Calculated properties

| Formula | Symmetry | Case | Method | Result | experiment |
|---|---|---|---|---|---|
| Al₂NP | R3m | biaxially strained by -2.4% in the (0001) plane | PET-MAD-S 1.6+D3(BJ) (machine-learned potential) | volume 14.2 Å³/atom | - |
| hexagonal LaCl₃ | - | - | DFT-PBEsol | volume 25.7 Å³/atom | - |
| ZnCd₃S₄ | P-43m | - | DFT-PBEsol | shear modulus (Hill average) 20.59 GPa; Young's modulus (Hill average) 55.91 GPa; highest zone-centre vibration of the computed cell 297.8 cm⁻¹; energy of mixing from ZnS and CdS in the F-43m structure 9.934 meV/atom; Poisson's ratio (Hill average) 0.357; longitudinal speed of sound in a polycrystal 4.428 km/s | - |
| In | I4/mmm | +1% uniaxial deformation along [100] | DFT (r2SCAN) | calculated band gap 0.00 eV | unstrained In (I4/mmm): band gap 0 eV (a metal, no gap) |